First-principles data

| Compound | Space group | Method | ρ [g/cm^3] | Average nearest-neighbor distance [Å] | a-axis length [Å] | b [Å] | Length of lattice vector c [Å] | β (conventional cell) [deg] |
|---|---|---|---|---|---|---|---|---|
| InGaBN3 | Cm | GGA-PBEsol | 6.338 | 1.741 | 10.21 | 3.034 | 4.460 | 115.8 |